[r2SCAN+rVV10] Sr₃NiZn₂ (Pnma): modulus of rigidity (G) = 13 GPa, elastic modulus (E) = 34 GPa